First-principles data

gaseous AsEt, name: ethylarsenic by G0W0@ωB97X-D3(BJ)//ωB97X-D3(BJ) (remark: not checked against measurements) → negative of the energy of occupied level 13 relative to vacuum, counted from the highest, degenerate levels grouped 24.5 eV